First-principles data

Ru(0001)/Ti(0001) coincidence interface with a solute Cl atom, solute coverage 1 atom per 1.01 nm², 16:13 coincidence cell, 13.9° rotation, Ti strained 2.2% and 2.2% | r2SCAN (remark: not checked against measurements; an idealized interface, with no sites tried inside the Ti; a lower structure may exist; a lower, rearranged form isn't counted; the conductor would break within itself first) | surface segregation energy E$_{seg}$^surf relative to substitution in bulk Ru, solute on the Ru fracture surface (negative if bound) -6.40 eV